PBEsol on HSE06 geometries predicts that V_C–H_i in cubic diamond (C) (charge -2, spin 1/2, about Cs symmetry, nucleus: C with 4 C at 1.48 to 1.55 Å, 1.48 Å from the atom with the most spin, mean of 2 alike, the lower in isotropic coupling's size of 2 such) has an isotropic ¹³C hyperfine coupling constant of -10.1 MHz, a ¹³C anisotropic hyperfine parameter b (A∥ = a + 2b) of 0.93 MHz and a net spin within the atom's Voronoi cell of 0.001 electrons.

DD-PBE0 on HSE06 geometries predicts that F_C–N_C in 4H-SiC (4H polytype, charge +1, spin 1/2, on the hexagonal site of C and the quasi-cubic site of C, about C1 symmetry, nucleus: C with 4 Si at 1.88 to 1.91 Å, 4.87 Å from the atom with the most spin) (remark: this charge is never the stable one) has an isotropic ¹³C hyperfine coupling constant of 26.0 MHz, a ¹³C anisotropic hyperfine parameter b (A∥ = a + 2b) of 3.48 MHz and a net spin within the atom's Voronoi cell of 0.033 electrons.